{"formula": "Ga2NP", "sg": "R3m, no. 160", "case": "neutral interstitial H atom (H_i), 28-site supercell", "xc": "PBE", "largest shift of a host atom [Å]": 0.641}
{"formula": "Mo2SSe2Te", "sg": "P3m1, no. 156", "case": "Br-on-Se substitution (BrSe) (site 2 of 2), 25% Br doping", "xc": "vdW-DF-C09", "calculated gap between filled and empty levels [eV]": 0.000}
{"formula": "SiO2 (silicon(IV) oxide)", "sg": "C2, no. 5", "case": "neutral interstitial Si (Si_i), 24-atom simulation cell, O-rich chemical potentials", "xc": "r²SCAN", "remark": "doubtful: it includes the strain energy of another functional's geometry", "formation energy [eV]": 12.22}
{"formula": "AlGaP2", "sg": "Pmc21, no. 26", "case": "C-on-P substitution (CP) (site 1 of 2), substitution level 1/16", "xc": "PET-OMat-S (machine-learned potential)", "substitution energy [eV]": 2.14}